First-principles data

optB88-vdW predicts that a sheet of ZnTiSb2 (R3m) (1 layer) (remark: doubtful) has an ionization potential of 4.69 eV.
r2SCAN meta-GGA predicts that a (101̄0)-oriented AlSc₂ surface (P6₃/mmc, #194) (film 16.8 angstroms in thickness) has a surface energy of 1.51 J/m².